Task: estimate the r2SCAN result for Y5Rh2Te [I4/mcm, No. 140].
Answer: bulk elastic modulus 64 GPa

Q: What does r2SCAN give for TaO(AsO4) [P4/n]?
A: The bulk elastic modulus is 76 GPa.

Task: estimate the r2SCAN result for Y2Mo3Ge4 [Pnma].
Answer: bulk elastic modulus 148 GPa

Task: estimate the r2SCAN result for ThAl2 [P6/mmm, No. 191].
Answer: bulk elastic modulus 91 GPa

Q: What does r2SCAN give for SrGa2B2O7 [Cmcm, No. 63]?
A: The bulk elastic modulus is 92 GPa.

Task: estimate the r²SCAN+rVV10 result for NdTe3 [Cmcm, No. 63].
Answer: bulk elastic modulus 45 GPa

Task: estimate the r²SCAN+U result for Ba2NiF6 [I4/mmm, No. 139].
Answer: bulk elastic modulus 69 GPa

Q: What does r²SCAN+rVV10 give for C16H17N [P21, No. 4]?
A: The bulk elastic modulus is 10 GPa.

Q: What does r2SCAN give for La2VIr3P4 [P-4m2]?
A: The bulk elastic modulus is 158 GPa.

Task: estimate the r²SCAN+rVV10 result for La2Br5 [P21/m, No. 11].
Answer: bulk elastic modulus 29 GPa

Q: What does r2SCAN give for Ti5Ta2Nb2 [P-1, No. 2]?
A: The bulk elastic modulus is 135 GPa.

Task: estimate the r²SCAN+U result for CaFeP4O12 [C2/c, No. 15].
Answer: bulk elastic modulus 53 GPa

Task: estimate the r2SCAN result for Ag4Sb [I4/m, No. 87].
Answer: bulk elastic modulus 88 GPa

Experiment gives PbO (Pbcm) a bulk modulus of 22.7 GPa (massicot, single crystal, isothermal, single-crystal XRD compression).
Q: What does r²SCAN+rVV10 give for orthorhombic PbO?
A: The bulk elastic modulus is 30 GPa.

Q: What does r2SCAN give for Zr2Ni2Au [P4/mbm]?
A: The bulk elastic modulus is 161 GPa.

Task: estimate the r2SCAN result for YRhTe [F-43m, No. 216].
Answer: bulk elastic modulus 106 GPa